Calculated properties

compound, symmetry, case, method, result
C14H24Si2, "C2/m, monoclinic", -, HSE06+D3, longest C bond length in the first coordination shell 1.218 angstrom
Sn4SiCGe4, "P1, triclinic", external pressure of 3 GPa, r2SCAN, longest C bond length in the first coordination shell 1.881 angstrom; ΔV/V0 -3.798 %
C12H8AuN5O3, "C2, monoclinic", biaxially strained by -0.75% in the (001) plane, r2SCAN+D3(BJ), longest C bond length in the first coordination shell 1.420 angstrom; lattice strain Δd/d0 of the (001) planes 0.812 %
C16H15, "P-1, triclinic", external pressure of 0.5 GPa, r2SCAN+D3(BJ), longest C bond length in the first coordination shell 1.496 angstrom; ΔV/V0 -3.965 %
LuScMn4C4, "F222, orthorhombic", -, r2SCAN, longest C bond length in the first coordination shell 2.001 angstrom
CF3I, "Cmce, orthorhombic", external pressure of 1 GPa, r2SCAN+D3(BJ), longest C bond length in the first coordination shell 1.330 angstrom; ΔV/V0 -9.718 %
C4H4I2ZnN2, "Imma, orthorhombic", external pressure of 6 GPa, rVV10, longest C bond length in the first coordination shell 1.084 angstrom; ΔV/V0 -16.45 %
α-Mg2C3, -, -, HSE06, longest C bond length in the first coordination shell 1.320 angstrom
C8H20AsLiO4, "C2/c, monoclinic", external pressure of 3 GPa, r2SCAN+D3(BJ), longest C bond length in the first coordination shell 1.099 angstrom; ΔV/V0 -16.41 %
Ge10SiC, "Cm, monoclinic", external pressure of 1 GPa, r2SCAN, longest C bond length in the first coordination shell 2.210 angstrom; ΔV/V0 -1.211 %
Zr2Ti2MoC4, "Cm, monoclinic", biaxially strained by -4.5% in the (001) plane, r2SCAN, longest C bond length in the first coordination shell 2.357 angstrom; lattice strain Δd/d0 of the (001) planes 2.467 %
C3S8, P-1, at 4.5 GPa, r2SCAN+D3(BJ), longest C bond length in the first coordination shell 1.719 angstrom; ΔV/V0 -16.84 %
C10H8Cl2CuI2N2, "P-1, triclinic", uniaxially strained by +0.5% along [100], r2SCAN+D3(BJ), longest C bond length in the first coordination shell 1.388 angstrom; average Poisson strain -0.104 %
C14H16Cu2N8S4, "P-1, triclinic", -, r2SCAN+D3(BJ), longest C bond length in the first coordination shell 1.439 angstrom
C6N4, "P21/c, monoclinic", biaxially strained by +0.8% in the (010) plane, r2SCAN+D3(BJ), longest C bond length in the first coordination shell 1.418 angstrom; lattice strain Δd/d0 of the (010) planes -0.620 %
C38H22, "P21/c, monoclinic", external pressure of 2 GPa, HSE06+D3, longest C bond length in the first coordination shell 1.424 angstrom; ΔV/V0 -12.17 %